r2SCAN+rVV10 run on clean (100)-oriented TiN surface, reaction RuO4 → RuO3* + O* at a full inhibitor layer of acetic acid (bound by AcOH → C2H3O2* + ½ H2; 5.6 per nm²), less one molecule per cell,, in-plane cell area 1.78 nm² (remark: not checked against measurements; its electronic state is in doubt) finished: reaction energy from the separated reactants to the adsorbed products = -4.48 eV
rev-vdW-DF2//r2SCAN+rVV10 run on a-HfO₂ (6.7 OH/nm²), reaction [C8H17S]* + Hf(NMe2)4 → NMe2* + [C8H17S]Hf(NMe2)3 (Hf(NMe2)4 = tetrakis(dimethylamido)hafnium) at a full inhibitor layer of 1-octanethiol (bound by OctSH + OH* → C8H17S* + H2O; 4.2 per nm²), in-plane cell area 1.19 nm² (remark: not checked against measurements; one patch of a glass that a learned potential made) finished: reaction energy from the separated reactants to the adsorbed products = 2.47 eV
HSE06-D3(BJ)//r2SCAN+rVV10 run on a-SiO₂ (4.1 OH/nm²), reaction Mo(MeCp)(CO)2(NO) → Mo(MeCp)(CO)(NO)* + CO (Mo(MeCp)(CO)2(NO) = dicarbonyl(methylcyclopentadienyl)(nitrosyl)molybdenum) at a full inhibitor layer of bis(dimethylamino)dimethylsilane (bound by SiMe2(NMe2)2 + H* → SiC4H12N* + C2H7N; 2.1 per nm²), in-plane cell area 1.45 nm² (remark: not checked against measurements; one patch of a glass that a learned potential made; the slab has a lower form) finished: reaction energy from the separated reactants to the adsorbed products = 1.51 eV
r2SCAN+rVV10 run on Ru (0001), bare, reaction SiH2(NEt2)2 → C8H21N2Si* + H* (by C-H scission; SiH2(NEt2)2 = bis(diethylamino)silane) at a full inhibitor layer of butanethiol (bound by BuSH → C4H9S* + ½ H2; 5.7 per nm²), in-plane cell area 1.57 nm² (remark: not checked against measurements; the inhibitors move aside, over an unknown barrier) finished: reaction energy from the separated reactants to the adsorbed products = 1.87 eV